Computed values

At the DFT (PBEsol) level, Pb incorporated on the Bi sublattice (PbBi) in ScBi2AlO6 (P21/c) (site fraction 1/8) shows a cell spin magnetic moment of 0.947 Bohr magnetons and a maximum site-projected spin moment of 0.141 Bohr magnetons.
At the r2SCAN meta-GGA level, a neutral missing O atom (VO) (site 2 of 2) in BaZnO2 (Cmcm) (32-atom supercell) shows an average outward relaxation of the first-neighbor shell around the defect of -0.199 angstrom and a largest atomic shift in the host crystal of 0.236 angstrom.
At the vdW-DF3-opt1 level, Pt substituting for Cu in Nb3Mo3CuAl (R3) (1 in 4) (remark: doubtful: it includes the strain energy of another functional's geometry) shows a ΔE_sub of -1.8 eV.
At the DFT (PBEsol) level, IrNi3Cu2 (P-3m1) (remark: doubtful) shows a net spin moment of 0.2 Bohr magnetons per atom.
At the r2SCAN+SOC level, the (101) Ca3W2N6 surface (I4/mmm) (11.4 Å slab) shows a VBM depth below vacuum of 4.1 eV.
At the rVV10 level, CuMnO2F2 (Cmmm) shows a net spin moment of 0.4 Bohr magnetons per atom.
According to r2SCAN meta-GGA, Ag substituting for Pt in PtZn3 (I4/mmm) (1 in 9) has an a of 3.751 angstrom, a unit-cell edge length c of 7.966 angstrom, an average bond length at the dopant site (12 nearest neighbors) of 2.748 angstrom and a ΔV/V (per-atom volumes) of 0.618 %.
At the HSE06 hybrid DFT level, the (100) RhGa3 surface (P42/mnm) (12.9 Å slab) shows a density of states within about 0.2 eV of the Fermi energy of 0.297 states/eV per atom.
At the MS1 level, P incorporated on the Ge sublattice (PGe) in thortveitite-type Sc2Ge2O7 (site fraction 1/6) (remark: doubtful: it includes the strain energy of another functional's geometry) shows a ΔE_sub of 0.3 eV.
According to SCAN+rVV10, the (100) surface of In2AlAs2Sb (I-4m2) (4.3 Å film) has an electron affinity of 3.6 eV.
At the DFT (PBEsol) level, the (110) YAuAgAl surface (F-43m) (4.8 Å slab) shows a specific surface energy of 1.1 J/m2.
At the r2SCAN meta-GGA level, Ti5Re3 (Pmm2) shows a formation enthalpy of -0.3 eV atom⁻¹.
According to DFT (PBEsol), Pt incorporated on the Co sublattice (PtCo) in Ti3IrCo2 (P4/mmm) (site fraction 1/8) (remark: doubtful) has a density of states within about 0.4 eV of the Fermi energy of 1.019 states/eV per atom, an electron spin polarization in an energy window around EF of 2.15 %, a cell spin magnetic moment of 0.748 Bohr magnetons and a maximum site-projected spin moment of 0.826 Bohr magnetons.
According to r2SCAN-L, a neutral Ge-on-As antisite defect (GeAs) in BaPd2GeAs (I4/mmm) (30-atom supercell) has a density of states within about 0.4 eV of the Fermi energy of 0.465 states/eV per atom.
At the DFT-LDA level, Zr substituting for Hf in HfPd3 (Pm-3m) (1 in 8) (remark: doubtful: the average over energy may be far from the value at the Fermi level itself, and can even change the other way) shows a density of states within about 0.4 eV of the Fermi energy of 0.650 states/eV per atom.
According to HSE06 hybrid DFT, In4Al3P7 (R3m) has a calculated widest band gap in the vicinity of the Fermi level of 1.810 eV and a calculated energy of the lowest unoccupied state relative to the highest occupied state of 1.810 eV.